NiCoSi2 (Pmc21, #26), (001) biaxial strain, ε = -0.5% by PET-OMat-S (machine-learned potential) → E_strained − E_unstrained 0.493 meV per atom, average in-plane stress (tensile positive) -1.346 GPa
C4H6Cl10Ge4 (P-1), +1% uniaxial strain along [010], other dimensions held by r2SCAN+D3(BJ) → calculated lowest direct bandgap 4.438 eV
SnGe4Si7 (P3m1), +3% biaxial strain in the (0001) plane by DFT (PBEsol) → V/N 23.0 Å³ per atom
ordered Mg0.125Hg0.875S0.625Se0.375 (P3m1, #156) by SevenNet-0 (machine-learned potential) → V/N 28.0 Å³ per atom
Ag3ZnCu2Sc6 (I4mm, #107) by DFT (PBEsol) → mass per unit volume 5.976 g cm⁻³, mean NN distance 2.840 Å, a 4.641 Å, c-axis lattice parameter 20.27 Å, mean radius of the first coordination shell around the scandium site 3.012 Å
Cd2SrN2 (P-3m1, #164) by LAK → V/N 17.4 Å³ per atom
Al5In2P5Sb2 (R3m, #160) by hybrid DFT (HSE06) → calculated lowest direct bandgap 1.189 eV
C10H8Br2Cl2N2Pd (P-1, #2) by HSE06+D3(BJ) → calculated lowest direct bandgap 4.219 eV